DFT results

a mean-field microkinetic model on optB88-vdW//rev-vdW-DF2 (worse than guessing on published processes) gives the thermal Mo ALD recipe on Mo(110) with MoOCl<sub>3</sub> dosed first and AlH<sub>3</sub>(N(CH<sub>3</sub>)<sub>3</sub>) second (doses: 10 Pa for 2 s then 100 Pa for 10 s, with 5 s purges) (remark: this model missed its lab check; saturation is unsure, as dense layers rebuild the surface; the cycles deposit an excess of the co-reactant's metal, off the film's composition, with solid MoC favoured; the co-reactant alone keeps depositing its own metal) a net GPC (Mo, 200 °C) of 27 atoms/nm².